CuGaAl4Se8 (103) surface (P-42m), half a layer of CuGa termination above 2 Se / DFT-r2SCAN / surface energy σ: 0.6 J/m2
CdAl4As4Se (11-20) surface (R3m), CdAl4As4Se termination above CdAl4As4Se / DFT-r2SCAN / surface energy σ: 0.7 J/m2